Calculated properties

MnIr3(111) surface (Pm-3m), slab thickness = 8.7 Å by HSE (remark: doubtful: it includes the strain energy of another functional's geometry) -> surface energy σ 2.11 J/m²
ScRhSi3 (Cmmm), (100) surface, 7.8 Å film by HSE (remark: doubtful: it includes the strain energy of another functional's geometry) -> surface energy σ 1.59 J/m²
BaIr2GaSn(100) surface (P4/nmm), slab thickness = 8.9 Å by WC (remark: doubtful: it includes the strain energy of another functional's geometry) -> surface energy σ 1.11 J/m²
Cs4PtO4 (C2/m), (010) surface, 13.2 Å film by r²SCAN -> surface energy σ 0.47 J/m²
Co3Cu4(100) surface (I4mm), slab thickness = 6.2 Å by PET-OMat-S (machine-learned potential) -> surface energy σ 2.00 J/m²
SnTe2 (P-3m1), (0001) surface, 11.3 Å film by optPBE-vdW -> surface energy σ 0.24 J/m²
Cs2TaF2Br4(110) surface (C2/m), slab thickness = 18.3 Å by HSE (remark: doubtful: it includes the strain energy of another functional's geometry) -> surface energy σ 0.05 J/m²
TiNi2Cu (Pmmn), (001) surface, 4.4 Å film by r²SCAN -> surface energy σ 2.18 J/m²
La2GaTe (Cmcm), (001) surface, 4.4 Å film by r²SCAN -> surface energy σ 0.79 J/m²
NiCu2Al2 (Cm), (010) surface, 5.3 Å film by r²SCAN -> surface energy σ 1.88 J/m²
SrLaTeSe(11-20) surface (R3m), slab thickness = 4.4 Å by HSE (remark: doubtful: it includes the strain energy of another functional's geometry) -> surface energy σ 0.66 J/m²
LaScNi2Sn2(10-10) surface (P-3m1), slab thickness = 11.5 Å by HSE (remark: doubtful: it includes the strain energy of another functional's geometry) -> surface energy σ 1.65 J/m²
Ti5Co6Ni (Immm), (001) surface, 5.9 Å film by EAM (force field) -> surface energy σ 1.74 J/m²
Ni8N (Fm-3m), (111) surface, 4.1 Å film by GGA-PBEsol -> surface energy σ 2.29 J/m²
Y4TaN5 (I4), (110) surface, 21.1 Å film by HSE (remark: doubtful: it includes the strain energy of another functional's geometry) -> surface energy σ 1.83 J/m²
SrAgBi (P4/nmm), (001) surface, 15.0 Å film by GGA-PBEsol -> surface energy σ 0.34 J/m²
Pt2PdNi6(100) surface (P42/mnm), slab thickness = 7.7 Å by EAM (force field) -> surface energy σ 2.47 J/m²
UB12 (Fm-3m), (001) surface, 11.1 Å film by MS-PBEl (remark: doubtful: it includes the strain energy of another functional's geometry) -> surface energy σ 4.19 J/m²
Ag3AsS4 (Pmn21), (100) surface, 7.7 Å film by DFT-LDA (remark: doubtful: it includes the strain energy of another functional's geometry) -> surface energy σ 0.40 J/m²
TiTaCN(11-20) surface (R3m), slab thickness = 7.7 Å by GGA-PBEsol -> surface energy σ 3.30 J/m²
La6PtZn5(100) surface (Cmmm), slab thickness = 7.8 Å by GGA-PBEsol -> surface energy σ 0.90 J/m²
La3Cu(100) surface (Imm2), slab thickness = 3.6 Å by GGA-PBEsol -> surface energy σ 1.03 J/m²
MgCuAs(11-20) surface (P3m1), slab thickness = 4.1 Å by r2SCAN+D3(BJ)-ATM -> surface energy σ 0.96 J/m²
In6PSb5(100) surface (C2), slab thickness = 6.8 Å by GGA-PBEsol -> surface energy σ 0.48 J/m²